Simulation summary

## TiNb5C4 (C2/m), (100) surface
the study of adsorption in HSE06+D4 (starting from r2SCAN's structures) results
adsorption energy of H by HSE06+D4: -1.32 eV

## orthorhombic Rh5Al2As (Pbam), (201) surface plane
the study of adsorption in HSE06+D4 (starting from r2SCAN's structures) results
adsorption energy of H by HSE06+D4: -0.99 eV
adsorption energy of CO by HSE06+D4: -2.44 eV
adsorption energy of H less that of CO by HSE06+D4: 1.45 eV

## wurtzite MgSe (P63mc), (10-10) surface
the study of adsorption in HSE06+D4 (starting from r2SCAN's structures) results
adsorption energy of H by HSE06+D4: 1.82 eV

## Mo3CoB3 (Cmcm), (130) surface
the study of adsorption in HSE06+D4 (starting from r2SCAN's structures) results
adsorption energy of H by HSE06+D4: -1.05 eV

## cubic HfZrRu2 (Fm-3m), (110) surface plane
the study of adsorption in HSE06+D4 (starting from r2SCAN's structures) results
adsorption energy of H by HSE06+D4: -1.35 eV

## orthorhombic Zr5TiN6 (Cmcm), (010) surface plane
the study of adsorption in HSE06+D4 (starting from r2SCAN's structures) results
adsorption energy of H by HSE06+D4: -1.19 eV
adsorption energy of S by HSE06+D4: -3.41 eV
adsorption energy of H less that of S by HSE06+D4: 2.22 eV

## NbGaGe (Fdd2), (110) surface
the study of adsorption in HSE06+D4 (starting from r2SCAN's structures) results
adsorption energy of H by HSE06+D4: -0.58 eV
adsorption energy of N by HSE06+D4: -1.28 eV
adsorption energy of H less that of N by HSE06+D4: 0.70 eV

## orthorhombic Pd2Sn (Pnma), (100) surface plane
the study of adsorption in HSE06+D4 (starting from r2SCAN's structures) results
adsorption energy of H by HSE06+D4: -0.10 eV
adsorption energy of CO by HSE06+D4: -1.28 eV
adsorption energy of H less that of CO by HSE06+D4: 1.18 eV

## InGa2N3 (Cmc21), (310) surface
the study of adsorption in HSE06+D4 (starting from r2SCAN's structures) results
adsorption energy of H by HSE06+D4: -1.39 eV

## tetragonal WRh2Zn (I4/mmm), (112) surface plane
the study of adsorption in HSE06+D4 (starting from r2SCAN's structures) results
adsorption energy of H by HSE06+D4: -0.97 eV
adsorption energy of CO by HSE06+D4: -2.348 eV
adsorption energy of H less that of CO by HSE06+D4: 1.37 eV

## tetragonal YRh3Sb (I4mm), (001) surface plane
the study of adsorption in HSE06+D4 (starting from r2SCAN's structures) results
adsorption energy of H by HSE06+D4: -1.06 eV

## monoclinic Sc2CoSi2 (C2/m), (20-1) surface plane
the study of adsorption in HSE06+D4 (starting from r2SCAN's structures) results
adsorption energy of H by HSE06+D4: -0.42 eV
adsorption energy of CO by HSE06+D4: -1.96 eV
adsorption energy of H less that of CO by HSE06+D4: 1.54 eV